Calculated properties

cyclic CH2CH2CHCHCH adsorbed on the Ir(111) surface was studied in RPBE//rev-vdW-DF2 (remark: the same calculation in rev-vdW-DF2 missed its lab check), where its formation energy referenced to gas-phase CH4 and H2 equals 5.45 eV. Within scalar-relativistic LDA, a single gas-phase pair of neutral Kr atoms (lowest electronic state found, spin-unrestricted) (remark: unlike r2SCAN's) is found to have a net unpaired electron count at an internuclear distance of 1.2 Å of 0.00. defect complex of an oxygen vacancy and an added nitrogen atom near the a-Al2O3/a-InGaZn4O7 heterointerface (6.4 Å into the amorphous InGaZn4O7 from interface 1) was studied in HSE (remark: one site in one model; this method missed its lab check), where its isotropic 14N hyperfine splitting constant of the atom bearing the most spin density, in the +3 charge state equals 21.8 MHz. A C atom (bonded to 3 H and C; one of 3 alike) of intact adsorbed (2,4-dimethylpentadienyl)(ethylcyclopentadienyl)ruthenium on hydroxyl-covered monoclinic HfO2(-111) with OH densities of 2.3 nm⁻² (terminal) and 2.3 nm⁻² (bridging) (coverage 0.76 per nm²) was studied in PBEsol ΔSCF on r2SCAN+rVV10 geometries (remark: not checked against measurements), where its core-level C 1s binding-energy shift (relative to C bonded to 3 H and C in gaseous Ru(EtCp)(dmpd), 1.51 Å from its heavy neighbour) equals -0.34 eV. Within r²SCAN, an In atom (bonded to 5 O; 3.93 Å from the defect) at an O vacancy (charge +2; the missing O was bonded to 3 In; nearest metals In at 2.2 Å, In at 2.2 Å, In at 2.7 Å, In at 3.4 Å and In at 3.6 Å) in amorphous In-Ga-Zn oxide (In:Ga:Zn = 3:1:1) (remark: not checked against measurements; a learned potential made the glass; includes a lasting rearrangement of the glass; without the cell's charged background, about 0.2 eV higher per unit of positive charge; with the core hole its sign may differ) is found to have an In 1s BE shift (initial state only) vs. mean In BE of the defect-free film of 0.43 eV and an initial-state In 1s core-level binding energy shift relative to the same atom in the defect-free structure of 0.23 eV. Within HSE, interstitial H in non-crystalline In-Zn oxide of metal ratio In:Zn = 1:2 (mean over samples) (remark: a learned potential made the glass; not checked against measurements; the RPA puts such levels lower in energy; some of its traps are shallow in r2SCAN, and may ionise in a larger cell) is found to have an E_CBM − ε(+1/-1), each charge state in its own ground-state site of -0.79 eV. the gas-phase reaction Fe(hfac)2 → Fe(hfac) + hfac (hfac: hexafluoroacetylacetonato) was studied in ωB97M(2)//PBE0-D3(BJ) (remark: not checked against measurements; a ground state's spin is unsure), where its ΔH_diss(298 K) of the bond equals 500.5 kJ/mol. the gas-phase dissociation B(CH2SiMe3)Cl2 → BCl2 + CH2SiMe3 was studied in ωB97M-V//ωB97X-D3(BJ) (remark: not checked against measurements), where its bond dissociation energy (BDE) at 0 K equals 4.74 eV. Within r2SCAN+rVV10, the reaction RuO4 → RuO3* + O* at a full inhibitor layer of methanethiol (bound by MeSH → CH3S* + ½ H2; 6.1 per nm²), less one molecule per cell, on bare Cu(111) slab (1.48 nm² cell) (remark: not checked against measurements; an unconfirmed saddle; the inhibitors move aside, over an unknown barrier) is found to have an energy of the transition state with respect to the separated reactants of -2.35 eV, an energy barrier with respect to the adsorbed state of 0.67 eV and an inhibitor-induced shift in transition-state energy (inhibited minus uninhibited surface, each at its best site) of 0.46 eV. Within HSE, tetragonal (P42/nmc) HfO2 with Be on 3.12% of the cation sites and compensating vacancies on 1.56% of the O sites (stress-free, one quasi-random Hf31BeO63 cell) (remark: not checked against measurements; the tetragonal cell is distorted, and is tetragonal only on average) is found to have a theoretical E_gap (counting any defect levels) of 6.12 eV. Within PBEsol on HSE06 geometries, interstitial Nb in diamond cubic Si (Fd-3m) (charge +1, spin 1, about C3v symmetry, nucleus: Si with 4 Si at 2.34 to 2.46 Å and 1 Nb at 2.81 Å, 2.81 Å from the atom with the most spin, mean of 3 alike) (remark: sensitive to the k-mesh) is found to have a site spin magnetisation (Voronoi-cell integration) of 0.045 electrons. N substituting for O (NO) in β-Ga2O3 (C2/m) (on the O site with 3 Ga neighbours at a mean 1.87 Å, net spin 1 μB at charge +2 and 0 μB at charge +1, in a metastable form at charge +2) was studied in HISS, where its generalised configuration coordinate offset ΔQ between the +2 and +1 charge states equals 3.05 amu^½ Å and its max. atomic displacement, +2/+1 equals 0.22 Å.